r2SCAN+rVV10 run on SbAsSe3 in Pnma finished: V/N = 26.4 Å³ per atom
r²SCAN run on Zn2Ti3N in P4_132, (221) face finished: surface energy σ = 2.07 J/m^2
r²SCAN run on LaCa5 in P-6m2 finished: maximum local moment m_max = 0.32 μ_B, saturation magnetization = 0.00 T, absolute value of the spin polarization at EF = 0.00 %, ferromagnetic stabilization energy relative to the lowest competing magnetic order = -29 meV per magnetic atom
r²SCAN run on IrO3 in R-3c finished: compression modulus = 131 GPa
HSE run on Ti2MnS6 in P-3m1 finished: formation energy per atom = -1.16 eV atom⁻¹
r²SCAN run on NiCoMg in Amm2 finished: maximum local moment m_max = 1.86 μ_B, saturation magnetization = 0.59 T, absolute value of the spin polarization at EF = 42 %, ferromagnetic stabilization energy relative to the lowest competing magnetic order = 20 meV per magnetic atom
r2SCAN+rVV10 run on Ag3AsS4 in Pmn2_1 finished: compression modulus = 49 GPa
r²SCAN run on ZnPd7 in Fm-3m, (100) face finished: surface energy σ = 1.72 J/m^2
r2SCAN+U run on orthorhombic MnTbO3 finished: formation energy per atom = -3.06 eV atom⁻¹
the RPA on the bulk modulus (on r2SCAN's orbitals) run on Sn2Ni4Sr in I4/mcm finished: bulk modulus K calculated within the RPA = 108.3 GPa
r²SCAN run on Pd2Ti in I4/mmm finished: magnetic moment per atom = 0.00 μB/atom
r²SCAN run on Ru2Ba3O7 in I4/mmm finished: V/N = 14.4 Å³ per atom
r²SCAN run on pseudocubic Si3P4 in P-43m finished: V/N = 18.8 Å³ per atom
r²SCAN run on Hf2ScN3 in P-3m1 finished: magnetic moment per atom = 0.00 μB/atom
r²SCAN run on half-Heusler CdLiSb finished: elastic shear modulus = 26 GPa, Young's modulus (Y) = 64 GPa
r²SCAN run on NbRuSr4O8 in Cmmm finished: maximum local moment m_max = 0.60 μ_B, saturation magnetization = 0.00 T, ferromagnetic stabilization energy relative to the lowest competing magnetic order = -2 meV per magnetic atom